Simulation summary

formula	case	method	remark	result
the reaction Hf(NH3)Br3* → HfBr3* + NH3* on Hf/N-terminated HfN(100)	-	harmonic transition-state theory on rev-vdW-DF2	this method missed its lab check on barriers; a lower minimum than the products' lies just after the saddle	log10 of the reverse rate coefficient in s⁻¹ per surface site at 300 °C, for unit coverages of the reacting species 7.1
CNH* scission to CN* + H* on Si-terminated IrSi (011) (axis convention b < a < c) precovered by 15.3 Si nm⁻²	lateral cell area: 1.57 nm²	harmonic transition-state theory on r2SCAN+rVV10//rev-vdW-DF2	the same calculation in rev-vdW-DF2 missed its lab check on clean surfaces' barriers; the surface itself rearranges; the barrier may be far too high, as the path may not begin at the reactant's lowest pose; the layer is metastable	log10 of the reverse rate coefficient in s⁻¹ per surface site at 300 °C, for unit coverages of the reacting species -1.8
reaction Ni(tmeda)(C2H5)Cl* → Ni(tmeda)Cl* + C2H5* on Al-terminated NiAl(100)	tmeda: tetramethylethylenediamine	harmonic transition-state theory on rev-vdW-DF2	this method missed its lab check on barriers; no saddle, as the path falls straight to the products	log10 of the reverse rate coefficient in s⁻¹ per surface site at 300 °C, for unit coverages of the reacting species -9.6
HCHO(a) → HCO(a) + H(a) on Ru(0001) precovered with 1.3 2,4-dimethylpentadienyl/nm²	1.59 nm² cell, dmpd: 2,4-dimethylpentadienyl	harmonic transition-state theory on r2SCAN+rVV10//rev-vdW-DF2	the same calculation in rev-vdW-DF2 missed its lab check on clean surfaces' barriers; an adsorbed state may be short-lived	log10 of the reverse rate coefficient in s⁻¹ per surface site at 300 °C, for unit coverages of the reacting species 7.1
decomposition of surface-bound Ni(PF3)2 to surface-bound Ni(PF3) and PF3 on aluminum-terminated Ni2Al3(10-11)	-	harmonic transition-state theory on rev-vdW-DF2	this method missed its lab check on barriers; an adsorbate has partly split	log10 of the reverse rate coefficient in s⁻¹ per surface site at 300 °C, for unit coverages of the reacting species -0.7
reaction HCl* → Cl* + H* on Si/Ti-terminated C54-TiSi2(131) (axes a < b < c)	-	harmonic transition-state theory on RPBE//rev-vdW-DF2	no saddle, as the path falls straight to the products; a reactant or product has no intact minimum	log10 of the reverse rate coefficient in s⁻¹ per surface site at 300 °C, for unit coverages of the reacting species -3.8
Rh(cyclo-CH2CHCHCHCHCH)* → Rh* + cyclo-CH2CHCHCHCHCH* on Rh(100)	-	harmonic transition-state theory on r2SCAN+rVV10//rev-vdW-DF2	the same calculation in rev-vdW-DF2 missed its lab check on barriers	log10 of the reverse rate coefficient in s⁻¹ per surface site at 300 °C, for unit coverages of the reacting species 8.6
reaction (Cp)* → cyclo[CCHCHCHCH]* + H* on Ni-terminated δ-Ni2Si(100) (axes b < a < c) precovered with 15.3 Si per nm²	lateral cell area: 1.05 nm²	harmonic transition-state theory on RPBE//rev-vdW-DF2	the barrier may be too high, as the path starts above the reactants' lowest state	log10 of the reverse rate coefficient in s⁻¹ per surface site at 300 °C, for unit coverages of the reacting species 0.8
the reaction Ir(cod)(Cp)* → Ir(cyclo[CCHCHCHCH])(cod)* + H* on Ir(111)	cod: 1,5-cyclooctadiene	harmonic transition-state theory on rev-vdW-DF2	this method missed its lab check on barriers; an adsorbate's ring lies on the surface, and has nearly left its metal; the barrier may be too low, as DFT didn't follow the whole path	log10 of the reverse rate coefficient in s⁻¹ per surface site at 300 °C, for unit coverages of the reacting species -11.5
the reaction TaH3Cp2* → TaH3(Cp)* + (Cp)* on N-terminated ε-TaN(10-11)	-	harmonic transition-state theory on r2SCAN+rVV10//rev-vdW-DF2	the same calculation in rev-vdW-DF2 missed its lab check on barriers; it probably has a faster way to split	log10 of the reverse rate coefficient in s⁻¹ per surface site at 300 °C, for unit coverages of the reacting species -9.9; log10 of the reaction probability per incident gas molecule at 300 °C 0.0
dissociation step *W(C6H6)2 → *W(C6H6) + *C6H6 on the (110) facet of W	-	harmonic transition-state theory on RPBE//rev-vdW-DF2	an adsorbate's ring lies on the surface, and has nearly left its metal; the path may rise further; only an estimate, as no saddle converged	log10 of the reverse rate coefficient in s⁻¹ per surface site at 300 °C, for unit coverages of the reacting species -23.7
I loss from adsorbed SiH2I2 to give SiH2I* and I* on the Ni/Si termination of NiSi(111) after preadsorption of 6.9 Cl atoms nm⁻²	lateral cell area: 1.16 nm²	harmonic transition-state theory on optB88-vdW//rev-vdW-DF2	the same calculation in rev-vdW-DF2 missed its lab check on clean surfaces' barriers; the barrier may be too low, as DFT didn't follow the whole path	log10 of the reverse rate coefficient in s⁻¹ per surface site at 300 °C, for unit coverages of the reacting species -0.4; log10(s_r) at 300 °C, with s_r the reactive sticking coefficient without blocking by the layer -11.7